We ran GGA-PBEsol on the (10-10) surface of GaAl5N6 [P31m] (4.7 Å film) and found that its calculated Eg^dir is 1.932 eV.
We ran GGA-PBE on ordered Zn0.75Cd0.25O [No. 215] and found that its average volume per atom is 13 Å³ per atom.
When a freestanding sheet of tin platinum sulfide SnPt2S6 [No. 12] (1 layer) is calculated with rev-vdW-DF2, the ionization potential is 6.3 eV.
When a neutral Ba vacancy in LiBaF3 [Pm-3m] (40-atom cell, from the pure elements) is calculated with SevenNet-0 (machine-learned potential), the E_form is 11.3 eV.
We ran GGA-PBEsol on InAlSb2 [Pmn21] and found that its unit cell dimension a is 4.474 Å, its lattice parameter b is 7.732 Å and its unit-cell edge length c is 7.351 Å.
We ran GGA-PBE on the hcp Co(0001) surface [No. 194] (13.9 Å film) (remark: doubtful: it includes the strain energy of another functional's geometry) and found that its surface energy γ is 2.1 J/m^2. In the lab, Co (β (HCP), P63/mmc) shows a mean surface energy of 2.1 J/m².
We ran rSCAN on the neutral As vacancy in SC16 GaAs (32-atom cell, As-rich) (remark: doubtful: it includes the strain energy of another functional's geometry) and found that its E_form is 2.7 eV.
We ran r2SCAN+D3(BJ) on a freestanding sheet of B4N3P [No. 166] (3 layers) and found that its average nearest-neighbor distance ⟨dNN⟩ is 1.509 Å, its thickness between the outermost atoms is 9.011 Å and its average interlayer spacing is 3.905 Å.